crystal	symmetry	method	result	experiment
Li2Fe2(SO4)2F3	P1	r2SCAN+U	crystal density 3.39 g/cm^3; energy relative to the most stable decomposition products 19 meV atom⁻¹	-
RbLaS2	R-3m	DFT (PBE)	crystal density 3.84 g/cm^3; energy relative to the most stable decomposition products -147 meV atom⁻¹; E_coh per atom 4.69 eV atom⁻¹	-
Cs3InSn4	Cmcm	DFT (r2SCAN)	crystal density 4.15 g/cm^3; energy relative to the most stable decomposition products 38 meV atom⁻¹; E_coh per atom 2.50 eV atom⁻¹	-
Na4PdSe2S	Immm	optB86b-vdW	crystal density 3.64 g/cm^3; energy relative to the most stable decomposition products 67 meV atom⁻¹	-
LiAcTc2O6	R-3	DFT (r2SCAN)	crystal density 7.27 g/cm^3; energy relative to the most stable decomposition products 43 meV atom⁻¹; E_coh per atom 5.74 eV atom⁻¹	-
(C6H8O4)(Br2)	P-1	r2SCAN+D4	crystal density 2.00 g/cm^3; energy relative to the most stable decomposition products 274 meV atom⁻¹	-
FeGe2S5	C2221	DFT (r2SCAN)	crystal density 3.39 g/cm^3; energy relative to the most stable decomposition products 28 meV atom⁻¹; E_coh per atom 3.81 eV atom⁻¹	-
Rb2FeCl6	I4/mmm	DFT (PBE)	crystal density 2.82 g/cm^3; energy relative to the most stable decomposition products 36 meV atom⁻¹; E_coh per atom 2.96 eV atom⁻¹; electronic DOS g(EF) 0.44 per eV per atom	-
Hg2TeO3	Pma2	r2SCAN+D4	crystal density 7.96 g/cm^3; energy relative to the most stable decomposition products 44 meV atom⁻¹	density 8.108 g/cm³ (magnolite, calculated from X-ray cell)
Sr2TiReO6	I4/m	DFT (r2SCAN)	crystal density 6.87 g/cm^3; E_coh per atom 6.18 eV atom⁻¹; electronic DOS g(EF) 0.084 per eV per atom	-
KScHfO4	Pmma	DFT (r2SCAN)	crystal density 4.84 g/cm^3; energy relative to the most stable decomposition products 54 meV atom⁻¹; E_coh per atom 6.57 eV atom⁻¹	-
NiVF6	R-3	r2SCAN+U	crystal density 3.87 g/cm^3	-